Computed values

1. Co₄MnAlGa₂ [P4/mmm, no. 123]: r2SCAN magnetic moment 0.66 μ_B/atom
2. MgMnP [P4/nmm, no. 129], (100) facet, 3.7 Å thick layer: LDA magnetic moment 1.25 μ_B/atom